Simulation summary

When an ultrathin sheet of CeLaTe$_{6}$ (+1% biaxial strain in its plane) is calculated with r2SCAN (remark: doubtful), the net magnetization is 0.10 μB per atom. We ran LDA (VWN) on Fe$_{2}$Pt$_{3}$Ni$_{3}$ (P4mm, #99) and found that its net magnetization is 1.10 μB per atom. We ran PBE+U on AgV$_{3}$Co$_{2}$O$_{8}$ (P$\bar{1}$, #2) and found that its net magnetization is 0.14 μB per atom. We ran PBEsol on LaSb$_{2}$FeO$_{6}$ (R3, #146) (at 7.5 GPa) and found that its net magnetization is 0.50 μB per atom.